Computed values

- RuYCaH6 [No. 216]: r2SCAN meta-GGA shear modulus 43 GPa, Young's modulus 109 GPa
- BaMg5Ag2 [Immm]: r2SCAN meta-GGA shear modulus 16 GPa, Young's modulus 42 GPa
- MoNCl3 [No. 2]: r2SCAN+D4 shear modulus 7 GPa, Young's modulus 17 GPa
- Al9Pt4Sc11 [No. 65]: r2SCAN meta-GGA shear modulus 54 GPa, Young's modulus 137 GPa
- AgCu4Dy [No. 216]: r2SCAN meta-GGA shear modulus 44 GPa, Young's modulus 117 GPa
- Au3KGe [No. 129]: r2SCAN meta-GGA shear modulus 20 GPa, Young's modulus 53 GPa
- RuCrV4 [No. 65]: r2SCAN meta-GGA shear modulus 109 GPa, Young's modulus 284 GPa
- ScAgS2 [No. 160]: r2SCAN+rVV10 shear modulus 19 GPa, Young's modulus 53 GPa
- InIrSm [No. 189]: r2SCAN meta-GGA shear modulus 39 GPa, Young's modulus 104 GPa
- NbHf5Si4 [No. 83]: r2SCAN meta-GGA shear modulus 110 GPa, Young's modulus 269 GPa
- Co2Fe2Ge [No. 166]: r2SCAN meta-GGA shear modulus 89 GPa, Young's modulus 230 GPa
- Sn8Ga7Pt8Os [No. 216]: r2SCAN meta-GGA shear modulus 29 GPa, Young's modulus 82 GPa
- Zr8N5 [No. 12]: r2SCAN meta-GGA shear modulus 111 GPa, Young's modulus 279 GPa
- Bi7RhSi8O28 [P1]: r2SCAN meta-GGA shear modulus 45 GPa, Young's modulus 117 GPa
- SnSb3 [R-3m]: r2SCAN+rVV10 shear modulus 20 GPa, Young's modulus 51 GPa
- Hf2YB6 [No. 191]: r2SCAN meta-GGA shear modulus 225 GPa, Young's modulus 506 GPa
- AlZn2Zr2 [No. 139]: r2SCAN meta-GGA shear modulus 54 GPa, Young's modulus 138 GPa
- In3Pt2 [No. 164]: r2SCAN+rVV10 shear modulus 49 GPa, Young's modulus 131 GPa
- LaB3O6 [No. 15]: r2SCAN meta-GGA shear modulus 56 GPa, Young's modulus 147 GPa
- SrTe3O8 [P42/m]: r2SCAN meta-GGA shear modulus 30 GPa, Young's modulus 81 GPa
- MnCu2Se4 [No. 74]: r2SCAN meta-GGA shear modulus 20 GPa, Young's modulus 56 GPa
- IrO2 [P42/mnm]: DFT (PBEsol) shear modulus 105 GPa, Young's modulus 283 GPa
- Sc9In3O2 [P-3m1]: r2SCAN meta-GGA shear modulus 56 GPa, Young's modulus 138 GPa
- CoGe15Te8Se8 [P1]: r2SCAN meta-GGA shear modulus 18 GPa, Young's modulus 44 GPa